Relaxed structures from a DFT study of Ni on Si's site at the Si core of the basal 90° Shockley partial in SiC (P63mc)

They can include metastable forms and reference structures, such as a clean host or a free molecule. Learned potentials proposed many of the starting structures, and made any amorphous part.

The defect in the dipole's cell (C448NiSi447, net moment 2 μB), relaxed in r2SCAN:
896
Lattice="19.5304 -20.1947 -1.4829 17.7455 20.1947 1.5496 0 0 12.3107" pbc="T T T"
C 7.01 -2.978 -0.084
Si 5.33 -2.253 -0.102
C 19.095 -17.97 -0.029
Si 20.894 -17.347 -0.031
C 20.979 -15.452 -0.008
C 15.685 -15.423 -0.005
Si 17.458 -14.801 -0.003
Si 22.773 -14.829 -0.002
C 17.498 -12.907 0.017
C 22.813 -12.923 0.023
Si 15.735 -12.275 0.018
Si 21.04 -12.288 0.022
Si 26.388 -12.318 0.045
C 10.428 -10.411 0.026
C 15.736 -10.394 0.035
C 21.051 -10.392 0.04
Si 13.963 -9.777 0.035
Si 19.272 -9.76 0.041
Si 24.618 -9.752 0.048
C 8.648 -7.948 0.006
Si 10.42 -7.354 0.039
C 31.808 -5.321 0.028
Si 6.933 -4.851 -0.032
Si 28.183 -4.595 0.042
C 33.723 -2.809 -0.001
C 28.175 -2.636 0.019
Si 31.949 -2.149 -0.011
C 26.398 -10.401 0.051
C 13.942 -7.898 0.052
C 19.251 -7.863 0.059
C 24.615 -7.835 0.061
C 29.972 -7.832 0.051
Si 15.697 -7.257 0.061
Si 21.024 -7.231 0.063
Si 26.398 -7.186 0.062
C 10.412 -5.505 0.062
C 15.647 -5.373 0.084
C 20.972 -5.339 0.082
C 26.384 -5.266 0.074
Si 12.14 -4.817 0.084
Si 17.395 -4.727 0.087
Si 22.742 -4.694 0.087
C 12.085 -2.932 0.131
C 17.282 -2.834 0.109
C 22.632 -2.799 0.111
Si 15.485 -2.219 0.121
Si 20.803 -2.189 0.109
Si 26.268 -2.095 0.109
C 15.262 -0.333 0.148
C 20.597 -0.304 0.126
Si 18.783 0.323 0.121
Si 24.102 0.386 0.149
Si 10.321 -2.407 0.157
C 25.977 -0.208 0.221
Si 13.432 0.278 0.196
C 9.898 -0.573 0.453
C 8.309 -0.558 1.101
C 4.433 -2.875 1.449
Si 7.889 -2.39 1.442
C 2.926 -0.318 1.415
Si 4.755 0.292 1.367
C 4.935 2.183 1.431
Si 6.776 2.766 1.439
Si 18.24 -17.332 1.514
C 23.654 -15.473 1.533
C 18.325 -15.441 1.533
Si 14.832 -14.773 1.537
Si 20.107 -14.813 1.535
Si 7.766 -7.348 1.538
C 7.779 -5.492 1.522
C 31.004 -2.775 1.541
Si 2.708 -2.213 1.453
Si 34.66 -2.185 1.532
Si 29.218 -2.063 1.528
C 34.865 -0.291 1.497
C 29.66 -0.245 1.45
Si 36.672 0.333 1.506
Si 31.404 0.393 1.459
C 31.579 2.278 1.52
Si 33.351 2.884 1.524
Si 28.172 3.033 1.539
C 6.818 4.674 1.494
Si 29.946 5.457 1.55
Si 10.429 10.434 1.543
C 15.798 12.309 1.531
C 21.099 12.285 1.534
Si 17.582 12.932 1.528
Si 22.87 12.889 1.535
Si 12.24 12.971 1.528
C 17.64 14.825 1.508
C 22.907 14.765 1.512
Si 14.092 15.486 1.506
Si 19.431 15.453 1.502
C 19.549 17.35 1.472
Si 17.803 17.996 1.474
C 14.856 -12.891 1.555
C 20.149 -12.913 1.557
C 25.487 -12.948 1.577
Si 13.091 -12.267 1.556
Si 18.381 -12.282 1.558
Si 23.711 -12.298 1.567
C 13.088 -10.401 1.571
C 18.388 -10.393 1.576
C 23.724 -10.392 1.583
Si 11.313 -9.803 1.568
Si 16.613 -9.763 1.578
Si 21.942 -9.756 1.583
Si 27.291 -9.752 1.593
C 11.302 -7.941 1.578
C 16.589 -7.873 1.597
C 21.929 -7.851 1.599
C 27.296 -7.825 1.599
Si 13.054 -7.296 1.593
Si 18.353 -7.242 1.601
Si 23.708 -7.212 1.603
Si 29.08 -7.18 1.591
C 13.02 -5.422 1.619
C 18.298 -5.354 1.622
C 23.67 -5.31 1.619
C 29.095 -5.25 1.581
Si 9.542 -4.916 1.603
Si 14.754 -4.751 1.627
Si 20.057 -4.714 1.625
Si 30.926 -4.67 1.567
Si 25.452 -4.648 1.62
C 19.941 -2.821 1.644
C 25.372 -2.741 1.646
Si 18.132 -2.202 1.648
Si 23.51 -2.161 1.649
C 10.512 2.084 1.648
C 15.945 2.201 1.646
C 21.265 2.229 1.634
C 26.436 2.4 1.637
Si 12.306 2.768 1.646
Si 17.708 2.837 1.634
Si 23.001 2.879 1.633
C 12.239 4.671 1.603
C 17.619 4.725 1.607
C 22.929 4.762 1.603
C 28.176 4.885 1.562
Si 8.626 5.285 1.561
Si 14.023 5.33 1.601
Si 19.383 5.365 1.602
Si 24.671 5.433 1.592
C 8.635 7.216 1.555
C 13.993 7.238 1.577
C 19.341 7.258 1.58
C 24.646 7.303 1.576
C 29.954 7.327 1.566
Si 12.205 7.862 1.569
Si 17.56 7.879 1.576
Si 22.871 7.896 1.577
Si 28.18 7.925 1.568
C 12.207 9.775 1.55
C 17.55 9.771 1.556
C 22.857 9.768 1.562
Si 15.776 10.407 1.551
Si 21.089 10.398 1.555
Si 26.397 10.384 1.566
C 9.557 -3.086 1.667
C 14.654 -2.858 1.658
Si 12.87 -2.26 1.68
C 17.932 -0.316 1.661
C 23.283 -0.276 1.682
Si 16.115 0.309 1.677
Si 21.452 0.341 1.659
C 12.581 -0.377 1.762
Si 26.692 0.57 1.804
Si 10.707 0.186 1.892
Si 7.49 0.207 2.748
C 5.616 -0.36 2.878
Si 28.911 0.562 2.877
Si 20.896 -17.346 3.048
Si 6.933 -4.851 3.046
C 7.009 -2.977 2.994
Si 5.33 -2.253 2.976
C 32.243 -0.264 3.007
Si 2.066 0.321 2.963
Si 34.034 0.35 3.04
C 7.684 2.104 2.968
C 2.235 2.212 2.986
Si 4.051 2.825 2.978
Si 5.928 5.33 3.035
C 14.972 14.841 3.048
C 20.286 14.809 3.046
Si 22.067 15.423 3.042
Si 16.774 15.466 3.043
C 16.888 17.364 3.019
C 19.098 -17.97 3.051
C 20.981 -15.452 3.07
C 15.688 -15.422 3.072
Si 17.461 -14.801 3.075
Si 22.773 -14.829 3.076
C 17.498 -12.907 3.094
C 22.813 -12.923 3.101
Si 15.736 -12.274 3.096
Si 21.04 -12.287 3.1
Si 26.388 -12.318 3.123
C 10.429 -10.409 3.105
C 15.736 -10.394 3.113
C 21.052 -10.391 3.118
C 26.398 -10.4 3.129
Si 13.963 -9.776 3.114
Si 19.272 -9.76 3.119
Si 24.619 -9.751 3.125
C 8.648 -7.948 3.084
C 13.942 -7.897 3.13
C 19.252 -7.863 3.137
C 24.616 -7.834 3.139
C 29.973 -7.832 3.13
Si 10.42 -7.354 3.116
Si 15.697 -7.257 3.138
Si 21.024 -7.231 3.141
Si 26.399 -7.183 3.14
C 10.412 -5.505 3.14
C 31.812 -5.323 3.11
Si 28.183 -4.586 3.117
C 33.734 -2.814 3.079
C 28.176 -2.619 3.091
Si 31.967 -2.151 3.065
C 34.201 2.24 3.06
C 29.007 2.405 3.07
Si 9.545 2.691 3.139
Si 30.77 2.952 3.063
C 9.528 4.624 3.118
C 14.939 4.709 3.146
C 20.281 4.737 3.144
C 25.548 4.837 3.135
C 30.811 4.823 3.084
Si 11.321 5.294 3.132
Si 16.713 5.353 3.141
Si 22.035 5.383 3.138
Si 27.301 5.479 3.101
C 11.311 7.217 3.11
C 16.673 7.251 3.118
C 21.998 7.269 3.118
C 27.294 7.337 3.107
Si 9.53 7.862 3.094
Si 14.886 7.871 3.113
Si 20.221 7.884 3.116
Si 25.52 7.918 3.113
C 9.537 9.784 3.083
C 14.882 9.771 3.093
C 20.207 9.768 3.097
C 25.51 9.778 3.106
Si 13.105 10.414 3.087
Si 18.438 10.404 3.092
Si 23.737 10.389 3.098
C 13.125 12.326 3.07
C 18.456 12.3 3.071
C 23.738 12.262 3.08
Si 14.918 12.944 3.067
Si 20.232 12.92 3.069
C 15.647 -5.373 3.161
C 20.972 -5.338 3.159
C 26.385 -5.261 3.151
Si 12.14 -4.817 3.162
Si 17.395 -4.727 3.164
Si 22.743 -4.693 3.162
C 12.085 -2.932 3.209
C 17.282 -2.834 3.186
C 22.633 -2.797 3.183
Si 10.321 -2.407 3.234
Si 15.486 -2.219 3.198
Si 20.805 -2.188 3.182
Si 26.255 -2.083 3.191
C 15.262 -0.333 3.225
C 20.603 -0.303 3.194
Si 18.786 0.323 3.194
Si 24.095 0.379 3.241
C 13.25 2.17 3.197
C 18.615 2.215 3.175
C 23.878 2.262 3.179
Si 15.024 2.817 3.18
Si 20.366 2.851 3.169
Si 25.577 2.977 3.171
C 25.925 -0.212 3.325
Si 13.432 0.279 3.273
C 9.898 -0.573 3.531
C 8.309 -0.558 4.178
C 29.626 -0.195 4.444
Si 4.754 0.292 4.445
C 4.433 -2.874 4.527
Si 7.889 -2.39 4.52
Si 2.708 -2.213 4.531
C 2.923 -0.318 4.494
Si 31.42 0.387 4.533
C 4.934 2.183 4.509
Si 6.775 2.766 4.516
C 19.549 17.35 4.549
C 17.998 19.892 4.528
Si 18.24 -17.333 4.593
C 23.654 -15.473 4.611
C 18.325 -15.441 4.611
Si 14.832 -14.774 4.614
Si 20.107 -14.813 4.613
C 14.856 -12.891 4.632
C 20.149 -12.913 4.634
Si 13.091 -12.268 4.634
Si 18.381 -12.283 4.636
Si 23.711 -12.297 4.645
C 13.088 -10.402 4.649
Si 11.313 -9.802 4.646
Si 7.766 -7.348 4.616
C 7.779 -5.492 4.599
Si 30.924 -4.664 4.645
C 30.998 -2.762 4.617
Si 34.665 -2.186 4.612
Si 29.21 -2.055 4.594
C 34.878 -0.292 4.583
Si 36.678 0.333 4.588
C 31.586 2.277 4.594
Si 33.359 2.884 4.602
Si 28.168 3.031 4.621
C 6.818 4.674 4.572
C 28.178 4.877 4.629
Si 8.626 5.285 4.638
Si 29.948 5.457 4.627
C 8.635 7.216 4.632
C 29.953 7.326 4.643
Si 12.205 7.862 4.647
Si 28.18 7.928 4.646
C 12.207 9.775 4.628
C 17.551 9.771 4.634
C 22.855 9.769 4.639
Si 10.43 10.433 4.622
Si 15.776 10.407 4.629
Si 21.088 10.399 4.633
Si 26.397 10.384 4.644
C 15.798 12.309 4.609
C 21.098 12.285 4.612
Si 17.582 12.932 4.606
Si 22.87 12.889 4.613
Si 12.241 12.97 4.608
C 17.641 14.825 4.586
C 22.906 14.766 4.59
Si 14.097 15.484 4.585
Si 19.431 15.453 4.58
Si 17.804 17.996 4.552
C 25.487 -12.948 4.655
C 18.388 -10.393 4.654
C 23.724 -10.392 4.66
Si 16.613 -9.763 4.656
Si 21.942 -9.756 4.66
Si 27.291 -9.751 4.671
C 11.303 -7.941 4.656
C 16.589 -7.873 4.674
C 21.929 -7.851 4.677
C 27.296 -7.823 4.676
Si 13.055 -7.295 4.671
Si 18.353 -7.242 4.679
Si 23.708 -7.211 4.68
Si 29.08 -7.177 4.668
C 13.021 -5.422 4.697
C 18.298 -5.354 4.699
C 23.668 -5.31 4.697
C 29.094 -5.243 4.657
Si 9.542 -4.916 4.68
Si 14.754 -4.751 4.705
Si 20.058 -4.713 4.702
Si 25.449 -4.647 4.697
C 9.557 -3.086 4.745
C 14.655 -2.858 4.736
C 19.943 -2.819 4.72
C 25.361 -2.744 4.723
Si 18.133 -2.201 4.724
Si 23.5 -2.158 4.726
C 17.934 -0.316 4.736
Si 21.439 0.34 4.737
C 10.512 2.084 4.726
C 15.945 2.201 4.723
C 21.256 2.23 4.712
C 26.433 2.395 4.712
Si 12.307 2.768 4.723
Si 17.708 2.837 4.711
Si 22.992 2.879 4.711
C 12.239 4.671 4.681
C 17.619 4.725 4.684
C 22.924 4.763 4.681
Si 14.023 5.33 4.679
Si 19.383 5.365 4.679
Si 24.664 5.438 4.67
C 13.993 7.238 4.655
C 19.341 7.258 4.658
C 24.643 7.306 4.654
Si 17.56 7.879 4.654
Si 22.869 7.898 4.655
Si 12.87 -2.259 4.757
C 12.582 -0.377 4.839
C 23.249 -0.277 4.761
Si 16.116 0.309 4.753
Si 26.644 0.552 4.945
Si 10.707 0.186 4.97
Si 7.49 0.207 5.826
Si 28.831 0.557 5.924
C 5.616 -0.36 5.955
Si 2.065 0.321 6.044
C 7.684 2.104 6.046
C 19.093 -17.97 6.131
Si 20.893 -17.347 6.127
C 20.979 -15.452 6.149
C 15.685 -15.424 6.149
Si 6.933 -4.851 6.123
C 7.009 -2.978 6.072
Si 5.33 -2.253 6.053
Si 31.963 -2.152 6.146
C 32.237 -0.265 6.084
Si 34.031 0.35 6.118
C 2.235 2.212 6.065
C 34.201 2.24 6.139
C 29.008 2.404 6.137
Si 4.051 2.825 6.057
Si 30.766 2.948 6.139
Si 5.928 5.33 6.112
C 13.126 12.325 6.15
C 18.456 12.3 6.149
Si 14.918 12.943 6.145
Si 20.232 12.92 6.147
C 14.973 14.839 6.127
C 20.286 14.809 6.124
Si 22.067 15.424 6.12
Si 16.775 15.465 6.122
C 16.891 17.363 6.098
Si 17.458 -14.802 6.153
Si 22.772 -14.829 6.154
C 17.497 -12.908 6.172
C 22.812 -12.923 6.178
Si 15.735 -12.275 6.174
Si 21.039 -12.288 6.178
Si 26.388 -12.318 6.201
C 10.429 -10.411 6.182
C 15.736 -10.395 6.191
C 21.051 -10.392 6.195
C 26.398 -10.4 6.206
Si 13.963 -9.777 6.191
Si 19.272 -9.76 6.197
Si 24.618 -9.751 6.203
C 8.648 -7.948 6.161
C 13.942 -7.898 6.208
C 19.251 -7.863 6.215
C 24.615 -7.833 6.216
C 29.973 -7.831 6.207
Si 10.421 -7.354 6.194
Si 15.697 -7.257 6.216
Si 21.023 -7.231 6.219
Si 26.399 -7.182 6.217
C 10.412 -5.505 6.218
C 15.647 -5.373 6.239
C 20.971 -5.338 6.237
C 26.383 -5.26 6.228
C 31.811 -5.32 6.187
Si 12.14 -4.817 6.24
Si 17.395 -4.726 6.242
Si 22.741 -4.693 6.24
Si 28.179 -4.581 6.192
C 33.731 -2.813 6.156
C 28.168 -2.607 6.161
Si 9.545 2.691 6.217
Si 20.362 2.851 6.247
Si 25.567 2.981 6.241
C 9.528 4.624 6.196
C 14.939 4.709 6.223
C 20.279 4.737 6.222
C 25.544 4.84 6.209
C 30.811 4.821 6.16
Si 11.321 5.294 6.21
Si 16.713 5.352 6.218
Si 22.033 5.384 6.217
Si 27.3 5.475 6.175
C 11.311 7.218 6.188
C 16.673 7.251 6.196
C 21.997 7.269 6.197
C 27.294 7.334 6.182
Si 9.53 7.862 6.172
Si 14.886 7.871 6.191
Si 20.221 7.885 6.194
Si 25.52 7.918 6.19
C 9.536 9.784 6.161
C 14.883 9.771 6.171
C 20.207 9.768 6.175
C 25.51 9.778 6.184
Si 13.105 10.414 6.165
Si 18.437 10.404 6.17
Si 23.737 10.389 6.176
C 23.738 12.262 6.157
C 12.085 -2.932 6.287
C 17.284 -2.833 6.263
C 22.628 -2.798 6.262
Si 10.321 -2.407 6.312
Si 15.486 -2.218 6.276
Si 20.801 -2.187 6.261
Si 26.228 -2.079 6.27
C 15.264 -0.333 6.302
C 20.593 -0.303 6.275
Si 18.782 0.323 6.273
Si 24.051 0.371 6.324
C 13.25 2.17 6.275
C 18.612 2.215 6.253
C 23.868 2.262 6.255
Si 15.025 2.817 6.258
C 25.833 -0.225 6.415
Si 13.433 0.279 6.351
C 9.898 -0.573 6.608
C 8.309 -0.558 7.256
C 29.619 -0.204 7.469
Si 4.755 0.292 7.523
C 4.433 -2.874 7.605
Si 7.889 -2.39 7.597
Si 2.708 -2.213 7.609
C 2.925 -0.318 7.572
Si 31.398 0.385 7.605
C 4.935 2.183 7.587
Si 6.776 2.766 7.594
C 6.818 4.674 7.65
C 19.549 17.35 7.629
Si 17.803 17.996 7.632
C 17.995 19.892 7.612
Si 18.231 -17.335 7.673
C 23.654 -15.473 7.688
C 18.321 -15.442 7.689
Si 14.828 -14.777 7.691
Si 20.104 -14.814 7.691
C 14.855 -12.893 7.71
C 20.148 -12.914 7.712
C 25.486 -12.948 7.732
Si 13.09 -12.27 7.712
Si 18.38 -12.284 7.714
Si 23.71 -12.298 7.723
C 13.088 -10.403 7.726
C 18.388 -10.394 7.732
C 23.724 -10.392 7.738
Si 11.313 -9.804 7.724
Si 16.613 -9.764 7.734
Si 21.941 -9.757 7.738
Si 27.29 -9.752 7.748
C 11.303 -7.942 7.733
Si 7.766 -7.348 7.694
Si 13.055 -7.296 7.749
Si 29.079 -7.177 7.744
C 7.779 -5.492 7.677
C 29.09 -5.245 7.731
Si 30.92 -4.664 7.723
C 30.991 -2.764 7.694
Si 34.656 -2.184 7.693
Si 29.203 -2.058 7.665
C 34.854 -0.29 7.671
Si 36.667 0.334 7.671
C 31.581 2.274 7.669
Si 33.353 2.882 7.68
Si 28.163 3.031 7.69
C 28.177 4.877 7.702
Si 8.626 5.285 7.716
Si 24.665 5.438 7.747
Si 29.947 5.455 7.703
C 8.635 7.216 7.71
C 13.993 7.238 7.733
C 19.341 7.258 7.736
C 24.643 7.306 7.732
C 29.953 7.324 7.719
Si 12.205 7.862 7.724
Si 17.56 7.879 7.732
Si 22.869 7.897 7.733
Si 28.179 7.926 7.723
C 12.207 9.775 7.706
C 17.55 9.771 7.712
C 22.856 9.769 7.717
Si 10.43 10.434 7.699
Si 15.776 10.407 7.707
Si 21.088 10.399 7.711
Si 26.397 10.384 7.722
C 15.798 12.309 7.688
C 21.098 12.285 7.69
Si 17.582 12.932 7.685
Si 22.87 12.889 7.691
Si 12.241 12.972 7.685
C 17.641 14.825 7.665
C 22.906 14.765 7.667
Si 14.096 15.484 7.663
Si 19.431 15.453 7.658
C 16.589 -7.874 7.752
C 21.928 -7.852 7.754
C 27.295 -7.824 7.753
Si 18.353 -7.242 7.757
Si 23.706 -7.213 7.758
C 13.021 -5.422 7.775
C 18.298 -5.354 7.777
C 23.665 -5.313 7.774
Si 9.542 -4.916 7.758
Si 14.754 -4.751 7.783
Si 20.057 -4.713 7.78
Si 25.445 -4.651 7.776
C 9.557 -3.086 7.822
C 14.655 -2.858 7.813
C 19.942 -2.819 7.8
C 25.35 -2.75 7.804
Si 12.87 -2.259 7.835
Si 18.133 -2.201 7.803
Si 23.491 -2.158 7.807
C 17.933 -0.315 7.816
Si 16.115 0.309 7.832
Si 21.427 0.339 7.822
C 10.512 2.084 7.804
C 15.944 2.201 7.801
C 21.253 2.23 7.791
C 26.424 2.401 7.775
Si 12.307 2.768 7.801
Si 17.707 2.837 7.79
Si 22.989 2.88 7.787
C 12.239 4.671 7.758
C 17.619 4.725 7.762
C 22.923 4.763 7.759
Si 14.023 5.33 7.756
Si 19.383 5.365 7.757
C 12.582 -0.377 7.917
C 23.225 -0.279 7.852
Si 10.707 0.186 8.047
Si 26.619 0.553 7.975
Si 7.491 0.207 8.903
Si 28.804 0.55 8.939
C 5.617 -0.36 9.033
C 7.01 -2.978 9.149
Si 5.33 -2.253 9.131
Si 2.065 0.321 9.12
C 7.684 2.104 9.123
C 2.234 2.212 9.142
Si 4.051 2.825 9.134
C 19.093 -17.971 9.206
Si 20.893 -17.347 9.203
C 20.979 -15.453 9.226
C 15.679 -15.426 9.228
Si 17.455 -14.803 9.231
Si 22.772 -14.829 9.231
C 17.496 -12.909 9.249
C 8.648 -7.949 9.239
Si 6.933 -4.851 9.201
C 33.717 -2.807 9.235
C 28.152 -2.628 9.23
Si 31.942 -2.147 9.23
C 32.172 -0.256 9.187
Si 33.996 0.351 9.209
C 34.187 2.239 9.221
C 29 2.392 9.201
Si 30.754 2.944 9.212
C 30.807 4.818 9.235
Si 5.928 5.33 9.19
Si 9.53 7.862 9.249
C 9.536 9.784 9.238
C 14.882 9.771 9.249
Si 13.104 10.415 9.243
Si 18.438 10.404 9.247
C 13.125 12.327 9.227
C 18.456 12.3 9.227
C 23.738 12.261 9.235
Si 14.918 12.945 9.224
Si 20.232 12.92 9.225
C 14.971 14.842 9.206
C 20.286 14.809 9.202
Si 22.068 15.423 9.198
Si 16.773 15.467 9.2
C 16.885 17.365 9.177
C 22.812 -12.924 9.256
Si 15.734 -12.276 9.252
Si 21.039 -12.288 9.255
Si 26.388 -12.318 9.278
C 10.429 -10.412 9.259
C 15.736 -10.395 9.268
C 21.051 -10.392 9.273
C 26.398 -10.401 9.283
Si 13.963 -9.777 9.269
Si 19.272 -9.76 9.274
Si 24.618 -9.752 9.281
C 13.942 -7.898 9.286
C 19.251 -7.863 9.292
C 24.614 -7.836 9.294
C 29.972 -7.831 9.284
Si 10.421 -7.354 9.272
Si 15.697 -7.257 9.294
Si 21.023 -7.232 9.296
Si 26.397 -7.186 9.295
C 10.412 -5.505 9.295
C 15.647 -5.373 9.317
C 20.971 -5.339 9.315
C 26.379 -5.267 9.306
C 31.806 -5.318 9.266
Si 12.14 -4.817 9.317
Si 17.395 -4.727 9.32
Si 22.741 -4.694 9.32
Si 28.173 -4.59 9.266
C 17.283 -2.834 9.342
C 22.629 -2.799 9.345
Si 20.801 -2.187 9.342
Si 26.231 -2.089 9.341
C 18.612 2.215 9.333
C 23.871 2.264 9.33
Si 9.545 2.691 9.294
Si 15.024 2.817 9.336
Si 20.364 2.852 9.327
Si 25.572 2.981 9.308
C 9.528 4.624 9.273
C 14.939 4.709 9.301
C 20.28 4.738 9.301
C 25.547 4.839 9.286
Si 11.321 5.294 9.287
Si 16.713 5.353 9.297
Si 22.034 5.384 9.295
Si 27.304 5.469 9.254
C 11.311 7.217 9.265
C 16.673 7.251 9.274
C 21.997 7.269 9.275
C 27.295 7.331 9.259
Si 14.886 7.871 9.269
Si 20.221 7.884 9.272
Si 25.521 7.916 9.268
C 20.207 9.768 9.253
C 25.511 9.777 9.262
Si 23.738 10.388 9.254
C 12.085 -2.932 9.364
Si 10.321 -2.407 9.389
Si 15.486 -2.218 9.354
C 15.263 -0.333 9.381
C 20.59 -0.303 9.361
Si 13.433 0.278 9.429
Si 18.78 0.323 9.355
Si 24.054 0.375 9.397
C 13.25 2.17 9.353
C 25.852 -0.222 9.478
C 9.898 -0.573 9.686
C 8.309 -0.558 10.334
C 29.445 -0.221 10.523
C 2.926 -0.318 10.649
Si 4.755 0.292 10.6
Si 18.233 -17.334 10.747
C 4.433 -2.875 10.682
Si 7.889 -2.391 10.675
Si 2.708 -2.213 10.686
Si 29.161 -2.065 10.746
C 34.86 -0.291 10.738
Si 36.668 0.333 10.743
Si 31.3 0.408 10.717
C 4.935 2.183 10.664
Si 6.776 2.766 10.672
C 6.818 4.674 10.727
C 17.64 14.825 10.742
C 22.907 14.765 10.745
Si 14.091 15.488 10.741
Si 19.431 15.453 10.736
C 19.548 17.35 10.706
Si 17.803 17.996 10.709
C 17.996 19.892 10.687
C 23.654 -15.473 10.766
C 18.322 -15.442 10.766
Si 14.826 -14.776 10.771
Si 20.105 -14.814 10.768
C 14.855 -12.892 10.788
C 20.148 -12.914 10.79
C 25.486 -12.948 10.81
Si 13.09 -12.27 10.789
Si 18.38 -12.283 10.791
Si 23.71 -12.298 10.8
C 13.088 -10.403 10.803
C 18.388 -10.394 10.809
C 23.724 -10.392 10.816
Si 11.313 -9.804 10.801
Si 16.613 -9.764 10.811
Si 21.941 -9.757 10.816
Si 27.29 -9.753 10.826
C 11.302 -7.942 10.811
C 16.589 -7.874 10.83
C 21.928 -7.852 10.832
C 27.294 -7.826 10.831
Si 7.766 -7.348 10.771
Si 13.054 -7.296 10.826
Si 18.353 -7.242 10.834
Si 23.707 -7.213 10.836
Si 29.078 -7.178 10.821
C 7.779 -5.492 10.755
C 29.088 -5.247 10.809
Si 9.542 -4.916 10.835
Si 30.914 -4.659 10.801
C 30.972 -2.753 10.775
Si 34.656 -2.184 10.767
C 31.553 2.282 10.755
C 26.437 2.39 10.841
Si 33.336 2.88 10.761
Si 28.182 2.996 10.785
C 12.239 4.671 10.836
C 17.619 4.725 10.84
C 22.927 4.763 10.838
C 28.178 4.863 10.777
Si 8.626 5.285 10.794
Si 14.023 5.33 10.834
Si 19.383 5.365 10.836
Si 24.669 5.435 10.826
Si 29.944 5.449 10.782
C 8.635 7.216 10.788
C 13.993 7.238 10.81
C 19.341 7.258 10.814
C 24.645 7.304 10.811
C 29.953 7.321 10.797
Si 12.204 7.862 10.802
Si 17.56 7.879 10.81
Si 22.871 7.896 10.811
Si 28.181 7.924 10.8
C 12.206 9.775 10.784
C 17.55 9.771 10.79
C 22.856 9.768 10.795
Si 10.429 10.434 10.776
Si 15.776 10.407 10.784
Si 21.089 10.398 10.788
Si 26.398 10.383 10.799
C 15.798 12.309 10.765
C 21.099 12.285 10.768
Si 17.582 12.932 10.762
Si 22.87 12.889 10.769
Si 12.239 12.973 10.764
C 13.02 -5.422 10.852
C 18.298 -5.354 10.855
C 23.668 -5.312 10.853
Si 14.754 -4.751 10.86
Si 20.057 -4.714 10.858
Si 25.449 -4.652 10.855
C 9.557 -3.086 10.9
C 14.655 -2.858 10.891
C 19.941 -2.82 10.879
C 25.364 -2.747 10.886
Si 12.87 -2.259 10.913
Si 18.132 -2.201 10.882
Si 23.5 -2.16 10.887
C 17.931 -0.316 10.896
C 23.247 -0.278 10.932
Si 16.114 0.309 10.911
Si 21.437 0.339 10.902
C 10.512 2.084 10.881
C 15.944 2.201 10.88
C 21.26 2.23 10.87
Si 12.307 2.768 10.879
Si 17.707 2.837 10.868
Si 22.996 2.881 10.864
C 12.582 -0.377 10.995
Si 26.658 0.563 10.987
Si 10.707 0.186 11.125
Si 7.491 0.207 11.981
C 5.617 -0.36 12.11
C 32.196 -0.261 12.23
Si 2.066 0.321 12.196
Ni 28.759 0.484 12.159
C 7.684 2.104 12.201
C 2.235 2.212 12.219
Si 4.051 2.825 12.212
Si 34.007 0.35 12.266
C 34.19 2.239 12.293
C 28.976 2.427 12.321
Si 30.729 2.939 12.306
C 30.807 4.821 12.32
Si 5.928 5.33 12.267
Si 27.311 5.467 12.329
C 11.311 7.217 12.343
C 27.297 7.329 12.337
Si 9.53 7.862 12.327
Si 14.886 7.871 12.346
Si 20.221 7.884 12.349
Si 25.523 7.915 12.346
C 9.536 9.784 12.316
C 14.882 9.771 12.326
C 20.208 9.768 12.33
C 25.511 9.776 12.339
Si 13.105 10.414 12.32
Si 18.438 10.404 12.325
Si 23.738 10.388 12.331
C 13.125 12.326 12.303
C 18.456 12.3 12.304
C 23.739 12.261 12.313
Si 14.917 12.945 12.3
Si 20.233 12.919 12.302
C 14.971 14.842 12.281
C 20.286 14.808 12.279
Si 22.068 15.423 12.275
Si 16.773 15.467 12.277
C 16.885 17.365 12.252
C 13.249 2.17 12.43
C 18.615 2.215 12.41
C 23.887 2.265 12.406
Si 9.545 2.691 12.372
Si 15.024 2.817 12.413
Si 20.367 2.852 12.404
Si 25.591 2.973 12.396
C 9.528 4.624 12.351
C 14.939 4.709 12.379
C 20.281 4.737 12.378
C 25.555 4.832 12.363
Si 11.321 5.294 12.365
Si 16.713 5.353 12.374
Si 22.035 5.383 12.373
C 16.673 7.251 12.351
C 21.998 7.269 12.352
C 17.997 19.891 13.761
